Calculated properties

According to PBEsol on HSE06 geometries, a S_N-B_Al pair in wurtzite aluminum nitride (charge 0, spin 1/2, about Cs symmetry, nucleus: Al with 4 N at 1.88 to 1.92 Å, 2.49 Å from the atom with the most spin, mean of 2 alike) (remark: this charge is never the stable one; the isotropic part lacks core polarization) has a ²⁷Al isotropic hyperfine coupling constant of -1.72 MHz and a ²⁷Al anisotropic hyperfine constant b (A∥ = a + 2b) of 5.17 MHz.